## RbBrF2 (R-3m)
RS-DDH results
computed E$_g$: 7.2 eV

## orthorhombic SbInO$_3$ (Pnma, No. 62), applied [010]–[001] shear of +3.6%
DSH results
computed E$_g$: 3.3 eV

## triclinic AlBrI$_2$ (P-1, No. 2), pressure: 2 GPa
r2SCAN+D3(BJ) results
computed E$_g$: 3.1 eV

## tetragonal ordered Zr$_{0.5}$Ti$_{0.5}$Pt$_5$P (I4/mmm, No. 139), at the lattice parameters of TiAlPt$_{10}$P$_2$
optPBE-vdW results
computed E$_g$: 0.0 eV